{"formula": "BeCu2BrCl3", "sg": "No. 8", "xc": "r2SCAN", "mean distance from Cl to its 3 nearest neighbours [Å]": 2.225, "mean distance from Br to its 3 nearest neighbours [Å]": 2.359}
{"formula": "HgPb2Cl4", "sg": "No. 12", "xc": "r2SCAN", "mean distance from Cl to its 3 nearest neighbours [Å]": 2.933}
{"formula": "Sb4Se4ICl3", "sg": "No. 8", "xc": "r²SCAN+D3(BJ)", "mean distance from Cl to its 3 nearest neighbours [Å]": 2.883, "mean distance from I to its 3 nearest neighbours [Å]": 3.166}
{"formula": "Ca2O2Br2Cl", "sg": "No. 8", "xc": "r2SCAN", "mean distance from Cl to its 3 nearest neighbours [Å]": 2.795, "mean distance from Br to its 3 nearest neighbours [Å]": 3.018}